Calculated properties

We ran HSE06 on W2Ge3 (I4/mmm) and found that its volume per atom is 15.0 Å³/atom.

When tetragonal Li3SbSe4 (I-42m) is calculated with r2SCAN+SOC, the calculated VBM–CBM gap is 1.75 eV.

When B7NAs6 (R3) is calculated with PET-OMat-S (machine-learned potential), the elastic stiffness c44 is 123.3 GPa, the Poisson's ratio (Voigt–Reuss–Hill average) is 0.154, the longitudinal acoustic velocity (polycrystalline average) is 7.975 km s⁻¹, the isotropic aggregate V_S is 5.099 km s⁻¹ and the elastic Debye temperature θ_D is 717.3 K.

When Li2ZnSiS4 (I-4) is calculated with mBEEF, the volume per atom is 19.3 Å³/atom.

When rhombohedral magnesium monosulfide (R3m) is calculated with r²SCAN, the static k value is 6.3. In experiments on MgS (rock salt, Fm-3m), the static permittivity is 11.

When monoclinic CuRuNbW (P2/m) is calculated with PBEsol, the compression modulus is 253 GPa.

We ran r²SCAN on trigonal Al3Ga3P2Sb4 (P3m1) (uniaxial [11-20] strain of +1.5%, laterally clamped) and found that its mean NN distance is 2.522 Å, its min. Al–1NN distance is 2.390 Å and its distance from aluminum to the furthest atom in its first coordination sphere is 2.684 Å.

We ran r2SCAN+D3(BJ) on triclinic Nb2O2IBr3 (P1) (under uniaxial strain of +3% in the [010] direction) (remark: without LO-TO splitting) and found that its highest phonon wavenumber at q = 0 (without LO–TO splitting) is 479 cm^-1.

We ran PBEsol on trigonal Ti2HfSiC4 (P3m1) (ε_biax = +1.6% in the (0001) plane, all other strains zero) (remark: doubtful) and found that its static k value is 27.2.

When trigonal LiNi2 (P-3m1) is calculated with PBEsol, the calculated VBM–CBM gap is 0.00 eV.

When monoclinic Pt2TiSe5Te (Cm) is calculated with LDA (remark: doubtful: the gap is so narrow that the bands may be crossed or inverted), the calculated VBM–CBM gap is 0.05 eV.

We ran PBEsol on orthorhombic Pd3S (Cmcm) and found that its volume per atom is 15.2 Å³/atom.

When cubic Hf4N (Pm-3m) is calculated with PBEsol+SOC, the density of states within about 0.2 eV of the Fermi energy is 0.848 states/eV per atom.

We ran r2SCAN+D4 on BaSrB2S5 (P1) (remark: doubtful: it includes the strain energy of another functional's geometry) and found that its formation energy is -1.42 eV per atom.

When orthorhombic SiZr2TiO8 (Cmm2) is calculated with SCAN, the hole effective mass m_h* harmonically averaged over directions is 2.332 m_0.

When triclinic SnIn2Te3S2 (P1) is calculated with r²SCAN, the hole effective mass m_h* harmonically averaged over directions is 1.848 m_0, the Voigt–Reuss–Hill shear modulus is 8.62 GPa, the modulus of elasticity (Hill average) is 21.51 GPa, the max. Γ phonon freq. (computed cell) is 340.9 cm^-1, the Poisson's ratio (Voigt–Reuss–Hill average) is 0.248 and the longitudinal acoustic velocity (polycrystalline average) is 2.413 km s⁻¹.